Computed values

| compound | symmetry | case | functional | remark | result |
|---|---|---|---|---|---|
| Ba2GeTe2F2 | No. 115 | As at the Te position, substitution level 1/8 | DFT-HSE06 | doubtful: it includes the strain energy of another functional's geometry | ΔE_sub 1.44 eV |
| In8PCAs6 | No. 38 | far configuration | DFT-r2SCAN | doubtful: the reference from which the result counts may be unsound | pair interaction energy (negative = attractive) -0.010 eV |
| chalcopyrite InCuSe2 | - | Be at the Cu position, 25% Be substitution | DFT-r2SCAN | - | cell parameter a 5.827 Å; lattice parameter c 11.53 Å; mean distance between the dopant and its 4 nearest neighbours 2.267 Å; volumetric strain based on volume per atom -0.434 % |
| Sc3S2(11-20) surface | No. 166 | 5.3 Å slab | DFT-r2SCAN | - | E_vac − E_F 2.99 eV |
| La8Ir3PdAu4 | R-3m | neutral La vacancy (next to 3 Au, 2 Ir and 1 Pd), 32-atom cell | DFT-HSE06 | - | DOS near E_F (about ±0.4 eV) 0.531 states/eV per atom |
| GaB2P2Sb(11-20) surface | No. 156 | 5.4 Å slab | r2SCAN+D4 | doubtful: it includes the strain energy of another functional's geometry | surface formation energy 1.10 J m-2 |
| LaPtInGa2 | P4/nmm | (100) surface, 6.6 Å film | HISS+SOC | - | calculated energy gap 0.00 eV |
| Al3AgTi2(010) surface | No. 65 | 6.2 Å slab | r2SCAN+SOC | - | surface formation energy 2.00 J m-2 |
| BaSrGe2 | Pmc21 | neutral Sr vacancy, 32-atom cell | DFT-PBEsol | - | DOS near E_F (about ±0.4 eV) 0.425 states/eV per atom |
| VTa2O6 | No. 162 | neutral H in an interstitial position, 27 atoms per supercell, pure elements as reference | WC | doubtful: it includes the strain energy of another functional's geometry | ΔE_f 0.50 eV |
| ZnPt2IrSc4 | No. 166 | - | vdW-DF-C09 | - | DOS near E_F (about ±0.4 eV) 0.601 states/eV per atom |
| CsCl-type PbLi | - | neutral Li antisite on the Pb site, calculated in a cell of 32 atoms | MS0 | - | DOS near E_F (about ±0.4 eV) 0.343 states/eV per atom |
| PtRu6(100) surface | No. 12 | 4.4 Å slab | DFT-PBEsol | - | DOS near E_F (about ±0.2 eV) 1.576 states/eV per atom |
| Mo5S6Se4 | Cm | - | PET-MAD-S 1.6+D3(BJ) (machine-learned potential) | - | modulus of rigidity (Hill average) 32.61 GPa; E_VRH 78.90 GPa; ν_H 0.210 |
| Y8C3NS4 | No. 166 | Te at the S position (site 2 of 2), substitution level 1/8 | MACE-MPA-0 (machine-learned potential) | - | ΔE_sub 2.45 eV |
| PtScMg | No. 189 | - | optB88-vdW | - | DOS near E_F (about ±0.2 eV) 0.809 states/eV per atom |
| FeRuTaSc | No. 216 | W at the Ta position, substitution level 1/8 | DFT-PBEsol | - | ΔE_sub 1.10 eV |
| Hf4AuS8 | F-43m | (001) surface, 10.4 Å film | MS-PBEl | doubtful: it includes the strain energy of another functional's geometry | surface formation energy 0.21 J m-2 |
| Rh5PtNb2 | No. 42 | near pair | rev-vdW-DF2 | doubtful: the average over energy may be far from the value at the Fermi level itself, and can even change the other way | DOS near E_F (about ±0.4 eV) 0.600 states/eV per atom |
| In4PdPt2 | No. 166 | - | DFT-PBEsol | - | bulk modulus B_0 107 GPa |
| AuCuSi | F-43m | (110) surface, 10.1 Å film | DFT-PBEsol | - | E_vac − E_F 4.74 eV |
| CrNa2KO4(100) surface | No. 121 | 8.6 Å slab | DFT-PBEsol | - | DOS near E_F (about ±0.2 eV) 0.549 states/eV per atom; spin polarization around the Fermi energy 99.99 %; maximum local spin moment 0.968 μB |
| NiRu3Mo2(11-20) surface | No. 156 | 4.1 Å slab | r2SCAN+rVV10 | - | E_vac − E_F 4.30 eV |
| Ni4Pd | No. 139 | - | DFT-PBEsol | - | cell parameter a 2.556 Å; lattice parameter c 17.31 Å; density ρ 10.02 g cm⁻³; average nearest-neighbor distance 2.457 Å; smallest interatomic separation 2.433 Å |